HfNF(110) surface in F-43m, thickness t = 9.1 Å by AM05 => electron affinity 1.57 eV
TaTiGe$_{2}$Si$_{2}$(100) surface in C2, thickness t = 8.5 Å by PET-OMat-S (machine-learned potential) => surface energy 1.60 J/m²